First-principles data

| Crystal | Space group | Method | Remark | C44 [GPa] | Poisson's ratio (Voigt–Reuss–Hill average) | Speed of sound (longitudinal, polycrystalline) [km s⁻¹] | Shear sound speed (polycrystalline) [km s⁻¹] | Θ_D (elastic) [K] |
|---|---|---|---|---|---|---|---|---|
| Ca6SnGeO2 | P4/mmm | PBEsol | doubtful | 52.48 | 0.192 | 5.866 | 3.623 | 430.3 |